DFT (LDA) predicts that intermetallic NiCuZnAl [P4mm, No. 99] has a N(E) within ~0.2 eV of E_F of 0.337 states/eV per atom and an avg. Fermi velocity v_F of 8.146 10⁵ m/s.
DFT (r2SCAN) predicts that the (11-20) surface of intermetallic Sc2Pd3Sn2 [R3m, No. 160] (4.5 Å slab) has a mean NN distance of 2.629 Å, a film thickness t from the outermost nuclear positions of 2.471 Å and a minimum interatomic distance of 2.533 Å.
DFT (r2SCAN) predicts that the In(Sb) defect in Y5Sb3 (yttrium antimonide) [P6_3/mcm, No. 193] (1 in every 12 substituted) has an a-axis length of 8.974 Å, a length of lattice vector c of 6.383 Å, a mean distance between the dopant and its 11 nearest neighbours of 3.317 Å and a relative variation of the volume per atom of 0.565 %.
vdW-DF2 predicts that a (100) surface slab of intermetallic SrMg2Ag4 (roughly 11 angstroms thick, using the ordered phase's crystallographic axes, outermost silver atoms replaced by palladium) has a work function φ of 4.5 eV.
DFT-PBEsol gives the (10-11) surface of Mn3Ge [P63/mmc] (6.0 Å film) (remark: doubtful) a mean NN distance of 2.445 Å, a film thickness t from the outermost nuclear positions of 5.324 Å and a minimum interatomic distance of 2.410 Å.
hybrid DFT (HSE06) gives the (110) surface of intermetallic Y5InAl4 [P4/mmm, No. 123] (7.6 Å slab) a calculated band gap of 0.0 eV.
vdW-DF3-opt2 gives the W(Pd) defect in A15 V3Pd (1 in every 8 substituted) a N(E) within ~0.4 eV of E_F of 1.231 states/eV per atom.
hybrid DFT (HSE06) predicts that the F(N) defect (next to 6 Hf) in Hf3ZrN2 (hafnium zirconium nitride) [P-3m1, No. 164] (1 in every 12 substituted) has a N(E) within ~0.4 eV of E_F of 0.456 states/eV per atom.
vdW-DF predicts that the (0001) surface of intermetallic Ir2Rh [P-3m1, No. 164] (6.6 Å slab) has a N(E) within ~0.2 eV of E_F of 1.601 states/eV per atom.
SevenNet-l3i5 (machine-learned potential) predicts that intermetallic Sr2Pt2Sn [C2/c, No. 15] has a ΔH_f of -0.9 eV/atom.
r2SCAN+SOC gives a neutral Sc vacancy (site 3 of 3) in YSc3C2S2 [P3m1] (32-atom cell) a calculated largest energy gap near the Fermi level of 0.258 eV and a calculated E_gap (HOMO-LUMO) of 0.000 eV.
hybrid DFT (HSE06) gives the Se(C) defect in beta-CuCNS [P6_3mc, No. 186] (1 in every 8 substituted) an a-axis length of 3.902 Å, a length of lattice vector c of 11.01 Å, an average distance from the dopant site to its nearest neighbor of 1.644 Å and a relative variation of the volume per atom of 1.345 %.
SG4 gives In substituting for Zn (8-fold site) in Ca3Zn4 [C2/m] (1 in 20) (remark: doubtful: it includes the strain energy of another functional's geometry) a substitution energy E_sub of -0.5 eV.
r2SCAN+rVV10 predicts that the (110) surface of LaY5Al4 [P4/mmm] (10.0 Å film) (remark: doubtful) has a N(E) within ~0.2 eV of E_F of 0.721 states/eV per atom.
DFT (r2SCAN) predicts that intermetallic VMo7 [R-3m, No. 166] has a N(E) within ~0.4 eV of E_F of 0.526 states/eV per atom.
DFT-PBEsol predicts that Hf8Si (hafnium silicide) [I4/mmm, No. 139] has a softest optical mode frequency at q = 0 (negative if unstable) of 75.74 1/cm.
DFT (r2SCAN) gives the Nb(Al)^{0} defect (site 1 of 6) in intermetallic Ta2NbNi3Al6 [Cm, No. 8] (36-atom supercell, referenced to the pure elements) an energy of formation of 0.1 eV.
DFT-PBEsol predicts that Co substituting for Mn (3-fold site) in Mn23C6 [Fm-3m] (1 in 23) (remark: doubtful) has a substitution energy E_sub of 0.3 eV.
DFT-PBEsol gives Ga3B2NP4 [R3m, No. 160] a bulk modulus B_0 of 120 GPa.
DFT (LDA) gives the (010) surface of ZrTiMo2C4 (zirconium titanium molybdenum carbide) [C2/m, No. 12] (4.6 Å slab) (remark: doubtful: it includes the strain energy of another functional's geometry) a surface energy γ of 3.5 J m-2.
DFT-PBEsol predicts that the (101) surface of YV2Al4 [I4/mmm] (8.2 Å film) has a surface energy γ of 1.9 J m-2.
DFT (r2SCAN) gives the V(Ni)^{0} defect (next to 4 Co, 4 Mn and 4 Ni) in intermetallic Mn2Co3Ni3 [P4mm, No. 99] (32-atom host supercell) an average outward movement of the atoms coordinating the defect site of -0.017 Å and a largest host-atom relaxation distance of 0.055 Å.
DFT (r2SCAN) predicts that Ba2GeAs2 [P21/c] has a volume of 32 Å3/atom.
GAM predicts that the (100) surface of KCuO2 [Cmcm] (11.2 Å film) has an EA of 3.5 eV.